DFT results

According to LAK on r²SCAN geometries, an O atom (bonded to 1 In and 2 Ga; 2.46 Å from the defect) at an O vacancy holding one H (charge -1; as H on metal; the missing O was bonded to 1 In, 1 Ga and 1 Zn; nearest metals In at 1.9 Å, Ga at 2.1 Å, Zn at 2.1 Å, Ga at 2.8 Å and Ga at 3.2 Å) in amorphous InGaZnO4 (remark: such values missed their lab check; a learned potential made the glass; it may ionize in a larger cell; metals trap two of the electrons, and in HSE06 such forms are almost never as stable as charge +1) has a ¹⁷O quadrupole coupling constant (C_Q) of 6.32 MHz.